Q: What does transition-state theory on r2SCAN+rVV10 (no better than guessing on published processes) give for the initial uptake of MoCl5 after the inhibitor hexafluoroacetylacetone (enol) (100 Pa; a layer with a one-molecule gap in each cell wherever it stays) on bare Mo(110) versus amorphous Si3N4 with surface densities of 4.3 nm⁻² NH2 and 4.3 nm⁻² NH (precursor at 10 Pa) (remark: this method missed its lab check on sticking probabilities; first steps on ideal surfaces, not a film's selectivity; one patch of a glass that a learned potential made; the slab has a lower form; this approach missed its lab check on selectivity; uptake on Mo(110) may be too high; uptake on Si3N4 is rough)?
A: The log10 of the Mo(110)/Si3N4 uptake rate ratio at 250 °C is 3.8, the log10 of the Mo(110)/Si3N4 uptake rate ratio at 400 °C is 4.1 and the log10 of the Mo(110)/Si3N4 uptake rate ratio at 550 °C is 4.2.